DFT results

RPBE on r2SCAN geometries run on single MoS2 sheet, one impact of a neutral 25 eV Ar atom, incident along the normal, aimed at a point 0.1 Å from the highest Mo atom, on a line that passes 1.77 Å from S at the top and 1.80 Å from S at the top, slab at 0 K, at the moment of the greatest force on the projectile (remark: not checked against measurements; one trajectory, not a mean) finished: potential energy change ΔE_pot from the resting slab and far-off projectile = 17.97 eV
LDA run on wurtzite AlN with Mg on 16.7% of the cation sites and Ti on 16.7% of the cation sites, (0001) film at 0% biaxial strain, one quasi-random Al32Mg8Ti8N48 cell, single domain (remark: not checked against measurements) finished: piezoelectric coefficient e33 = 2.11 C/m², piezoelectric coefficient e31 = -0.66 C/m², piezoelectric coefficient e15 = -0.27 C/m², substrate-clamped piezoelectric coefficient (e31,f) = -1.78 C/m²
r2SCAN+rVV10 run on bare W(110), (cyclopentadienyl)tris(dimethylamido)hafnium adsorbed on a full inhibitor layer of thiophene (bound by thiophene → C4H4S*; 2.7 per nm²), 1.48 nm² cell finished: closest Hf···H contact, Hf of the molecule to H of an inhibitor = 3.17 Å, h(Hf) of the precursor above the uppermost heavy atom of the unperturbed layer = 3.5 Å, total Bader charge of the adsorbed molecule = -0.01 e
PBEsol ΔSCF on r2SCAN+rVV10 geometries run on Ge(100)-(2×1):H,OH with one of each on every dimer and all OH along the same edge of the row, O atom (in ClMoO2; bonded to Mo; one of 2 alike) of the adsorbed product of the step O-H* + MoO2Cl2 → O-MoO2Cl* + HCl, coverage 0.78 × 10¹⁴ cm⁻² (remark: its lab check passed, but had no case like this; the product may have lower forms; less sure, as electrons probably drifted into a level that the hole pulls down) finished: O 1s BE (vs. E_vac of the adsorbate-free surface, one-point calibration to experiment) = 535.29 eV
rev-vdW-DF2 run on the reaction cyclo[CH(SiI2)CHCHCHCH]* → (Cp)* + SiI2* on Si-terminated C54-TiSi2(111) (remark: not checked against measurements; the surface itself rearranges) finished: energy of reaction with all species adsorbed separately = -0.14 eV
rev-vdW-DF2 run on MoCp adsorbed on Mo(110) (remark: this method missed its lab check) finished: E_f [reference phases: Mo(s), CH4(g), H2(g)] = 4.66 eV
transition-state theory on rev-vdW-DF2//r2SCAN+rVV10 (no better than guessing on published processes) run on pair of bare Ru(0001) and, as its reference, amorphous SiO2 with 4.1 OH/nm², initial uptake of (1-ethyl-1,4-cyclohexadiene)(ethylbenzene)ruthenium after the inhibitor butylphosphonic acid (100 Pa; a full layer wherever it stays), precursor partial pressure 10 Pa (remark: this method missed its lab check on sticking probabilities; first steps on ideal surfaces, not a film's selectivity; one patch of a glass that a learned potential made; the reference surface relaxed to a lower form; the slab has a lower form; this approach missed its lab check on selectivity; uptake on Ru(0001) may be too low; uptake on SiO2 may be too low) finished: log10 of the uptake selectivity for Ru(0001) over SiO2 (ratio of rates) at 150 °C = -46.7, log10 of the uptake selectivity for Ru(0001) over SiO2 (ratio of rates) at 250 °C = -38.6
r2SCAN on r2SCAN+rVV10 geometries run on surface-hydroxylated (0001) α-Al2O3 (areal density of bridging OH = 15.3 nm⁻²), surface O atom (bonded to H and 2 Al, and to N of the adsorbate; donating 2 H bonds to O; level with the adsorbate-free surface's top heavy atom) beside intact adsorbed NH, coverage 0.73 × 10¹⁴ cm⁻² (remark: at best metastable, as a reacted form is lower) finished: net Bader charge of the oxygen atom in the ground state = -1.15 e, net Bader charge of the core-ionized oxygen atom, core-hole charge included = -0.78 e
r2SCAN+rVV10//rev-vdW-DF2 run on reaction CO* → C* + O* on Mo/N-terminated β-Mo2N(001) (remark: the same calculation in rev-vdW-DF2 missed its lab check) finished: intrinsic activation energy of the surface step, from the adsorbed reactant = 1.10 eV, saddle-point energy with respect to the gaseous reactant = -1.06 eV
TASK on r2SCAN geometries run on SiGe (F-43m) with N on 0.926% of the Si sites (2.2×10²⁰ cm⁻³), ordered alloy, periodic array of neutral dopants, at the undoped r2SCAN lattice, no spin-orbit coupling (remark: not checked against measurements) finished: doping-induced shift of the lowest level of the split conduction band edge (minority spin) = -0.003 eV, minority-spin spectral weight of the lowest CBM sublevel = 49 %, energy shift on doping of the second-lowest component of the split conduction band minimum in the minority-spin channel = 0.043 eV, spectral weight of the second-lowest-energy component of the split conduction band minimum in the minority-spin channel = 45 %
HSE06 on r2SCAN geometries run on amorphous phase of In-Ga-Zn-O with 1:1:2 cation stoichiometry, In atom (neighbours O at 2.03, 2.05 and 2.05 Å; H at 1.81 Å; nearest metal Zn at 3.10 Å; 1.81 Å from the defect) at an O vacancy holding one H (charge +1; as H on metal; the missing O was bonded to 1 In, 1 Ga and 2 Zn; nearest metals In at 2.0 Å, Zn at 2.3 Å, Zn at 2.4 Å, Ga at 2.7 Å and Zn at 3.5 Å) (remark: such values missed their lab check, which had only other elements; a learned potential made the glass; includes a lasting rearrangement of the glass) finished: ¹¹⁵In quadrupolar coupling constant C_Q = 128 MHz, quadrupole asymmetry parameter η = 0.85
HSE06 on r2SCAN geometries run on amorphous phase of In-Ga-Zn-O with 1:1:4 cation stoichiometry, O atom (bonded to 3 In and 1 Zn; 2.74 Å from the defect) at an O vacancy holding one H (charge -1; as H on metal; the missing O was bonded to 1 In and 3 Zn; nearest metals Zn at 1.6 Å, Zn at 1.8 Å, In at 2.0 Å, Zn at 2.1 Å and Zn at 3.5 Å) (remark: such values missed their lab check; a learned potential made the glass; it may ionize in a larger cell; metals trap two of the electrons, and in HSE06 such forms are almost never as stable as charge +1) finished: ¹⁷O NMR quadrupolar coupling parameter C_Q = 2.18 MHz
optB88-vdW//rev-vdW-DF2 run on Hf(N(CH3)2)2(NH3) adsorbed on Hf/N-terminated HfN(100) (remark: the same calculation in rev-vdW-DF2 missed its lab check; the program warned about an electronic state) finished: formation energy relative to Hf(s), CH4(g), NH3(g) and H2(g) = -0.14 eV
HSE06 ΔSCF on r2SCAN+rVV10 geometries run on hydroxylated monoclinic HfO2(-111), with 2.3 terminal OH and 2.3 bridging OH per nm², Cl atom (bonded to Si, and to Hf of the surface; one of 3 alike) of intact adsorbed Si2Cl6, coverage 0.76 per nm² (remark: not checked against measurements; partly dissociated, with a bond stretched by over 18%; at best metastable, as a reacted form is lower) finished: Cl 2p3/2 binding energy shift relative to Cl bonded to Si in gas-phase Si2Cl6 = -2.87 eV
r2SCAN+rVV10 run on polar orthorhombic (Pca21) Hf0.5Zr0.5O2 with Ti on 6.25% of the cation sites, (001) epitaxial film, biaxial strain of -2%, alloy modelled by one Hf15Zr15Ti2O64 SQS, spatially uniform switching via a tetragonal structure finished: transition-state cell volume normalised by the number of cation sites = 32.37 Å^3, calculated bandgap (at the transition state) = 3.61 eV
ωB97X-D3(BJ) run on product complex for the gas-phase ligand-exchange reaction HfI4 + Si2H6 → HfHI3 + SiH3SiH2I, multiplicity: singlet finished: Hf–H Mayer bond order (shorter extra bond linking the reactants) = 0.20, Hf···H separation in the longer of the additional bonds joining the reactants = 2.22 Å, Mayer BO (Hf-H, longer additional reactant–reactant bond) = 0.18, total Hirshfeld charge of the reactant 1 fragment = -0.05 e
r2SCAN+rVV10 run on initially bare monoclinic ZrO2(-111), after adsorbing 10.5 HF per nm², removal of one surface atom as H2O(g), 1.33 nm² cell (remark: not checked against measurements; a rebuilt layer, which a real surface needn't reach; an upper bound) finished: lowest removal energy found among the sites, with any ligands supplied by the surface = 0.99 eV
rev-vdW-DF2 run on Cl scission step SiCl2OC(CH3)(CHC(CH3)(O))* → SiClOC(CH3)(CHC(CH3)(O))* + Cl* on the Ni/Si termination of NiSi(111) (remark: the surface itself rearranges) finished: TS Si···Cl distance (bond cleavage) = 2.60 Å, modulus of the imaginary harmonic frequency of the transition structure on a rigid slab = 169 cm^-1, net adsorbate charge at the transition state from Bader analysis = -2.74 e, zero-point energy contribution to the forward activation barrier = -0.03 eV
HSE06 on r2SCAN geometries run on amorphous phase of In-Ga-Zn-O with 2:1:2 cation stoichiometry, In atom (bonded to 5 O at 2.05 to 2.29 Å), pristine structure from quench run 1 (remark: such values missed their lab check, which had only other elements; a learned potential made the glass) finished: ¹¹⁵In quadrupolar coupling constant C_Q = -175 MHz
r2SCAN + SOC + Boltzmann transport with a constant mean free path run on AsCu2 (P4/nmm), cell and coordinates from the r²SCAN meta-GGA (remark: not checked against measurements) finished: three-axis average of the transverse orbital MR at a field-mean free path product of 100 T nm = 1.1 %, three-axis average of the transverse orbital MR at a field-mean free path product of 1000 T nm = 33 %, relative resistivity change from orbital motion in a longitudinal magnetic field, averaged over three axes at Bℓ = 100 T nm = 0.45 %, relative resistivity change from orbital motion in a longitudinal magnetic field, averaged over three axes at Bℓ = 1000 T nm = 12 %
r2SCAN ΔSCF on HSE06 geometries run on Al2O3 film on the Al0.25Ga0.75N(0001) substrate, O atom (bonded to 2 Al at 1.71 to 1.72 Å with an angle of 141°; 5.7 Å from the defect's centre; 1.5 Å into the amorphous Al2O3 from the interface at the N face (000-1) of Al0.25Ga0.75N) at an O vacancy (charge 0; 2.9 Å into the amorphous Al2O3 from the interface at the N face (000-1) of Al0.25Ga0.75N) in a stack (remark: atoms' shifts narrowly missed their lab check; one small model of the interface; the glass has partly ordered) finished: ΔBE (O 1s, same atom, with defect minus without) = -0.04 eV
RPBE//rev-vdW-DF2 run on the reaction SiFI2* → SiFI* + I* on Si-terminated Mo3Si(110) finished: intrinsic activation energy of the surface step, from the adsorbed reactant = 0.25 eV
optB88-vdW//rev-vdW-DF2 run on Rh(acac)(cod) adsorbed on Rh(111) precovered with 5.1 H per nm², 1.57 nm² cell, acac: acetylacetonate, cod: 1,5-cyclooctadiene (remark: the same calculation in rev-vdW-DF2 missed its lab check on clean surfaces) finished: adsorption energy, with more negative values meaning stronger binding = -2.66 eV, change in E_ads with respect to the pristine surface (positive = less strongly bound) = 0.09 eV
r²SCAN run on Pca2₁ ZrO2 with 3.12% Ca on cation sites, compensated by vacancies on 1.56% of O sites, ε_biax = 0%, (001) film, one Zr31CaO63 SQS, monodomain, axes: 1 long, 3 along P (P = 0 in fluorite) (remark: not checked against measurements) finished: piezoelectric coefficient e33 = -1.29 C/m², piezoelectric coefficient e31 = -1.59 C/m², piezoelectric coefficient e32 = -1.82 C/m², piezoelectric coefficient e15 = -0.26 C/m², piezoelectric coefficient e24 = 0.68 C/m²